Computed values

r2SCAN run on Pd9AgBi2 [P4/mmm], at 2 GPa finished: lattice constant a = 4.039 Å, lattice constant c = 12.06 Å, density = 12.52 g/cm³, mean distance to the nearest neighbour = 2.813 Å, shortest distance from Bi to its first shell of neighbours = 2.807 Å, longest distance from Bi to its first shell of neighbours = 2.943 Å
HSE06 run on Mg4KPAs2 [P4/mmm], at 2 GPa finished: lattice constant a = 4.327 Å, lattice constant c = 9.956 Å, density = 2.825 g/cm³, mean distance to the nearest neighbour = 2.722 Å, shortest distance from Mg to its first shell of neighbours = 2.573 Å, longest distance from Mg to its first shell of neighbours = 2.698 Å
r2SCAN run on Ba4PbSeI2 [P2/m], -1.5% biaxial strain in the (001) plane finished: lattice constant a = 8.393 Å, lattice constant b = 4.930 Å, lattice constant c = 8.940 Å, density = 5.168 g/cm³, mean distance to the nearest neighbour = 3.429 Å, shortest distance from Pb to its first shell of neighbours = 3.339 Å
r2SCAN+D3(BJ) run on C6H2F4O2 [P2_1/c], +2% biaxial strain in the (010) plane finished: lattice constant a = 6.675 Å, lattice constant b = 4.592 Å, lattice constant c = 10.17 Å, density = 2.052 g/cm³, mean distance to the nearest neighbour = 1.239 Å, shortest distance from F to its first shell of neighbours = 1.338 Å
PBEsol run on Co2CrGe [P4/mmm], +1.6% biaxial strain in the (110) plane finished: lattice constant a = 3.923 Å, lattice constant c = 3.018 Å, density = 8.675 g/cm³, mean distance to the nearest neighbour = 2.475 Å, shortest distance from Co to its first shell of neighbours = 2.475 Å, longest distance from Co to its first shell of neighbours = 3.018 Å
PBEsol run on MnCa2O3 [Immm] finished: lattice constant a = 3.272 Å, lattice constant b = 4.684 Å, lattice constant c = 9.789 Å, density = 4.053 g/cm³, mean distance to the nearest neighbour = 2.271 Å
PBEsol run on USbBi [P4/nmm] finished: lattice constant a = 4.344 Å, lattice constant c = 8.645 Å, density = 11.58 g/cm³, mean distance to the nearest neighbour = 3.066 Å, shortest distance from Bi to its first shell of neighbours = 3.072 Å, longest distance from Bi to its first shell of neighbours = 3.745 Å
HSE06 run on Bi2Sr2O2Se3 [C2/m], at 2 GPa finished: lattice constant a = 13.35 Å, lattice constant b = 4.051 Å, lattice constant c = 9.422 Å, density = 6.703 g/cm³, mean distance to the nearest neighbour = 2.431 Å, shortest distance from Sr to its first shell of neighbours = 2.453 Å